Within r2SCAN meta-GGA, the neutral Ti_{Sn} defect in MgTi2Sn (space group P4/mmm) (32-atom cell, μi = μi(pure element)) is found to have an energy of formation of 1.81 eV.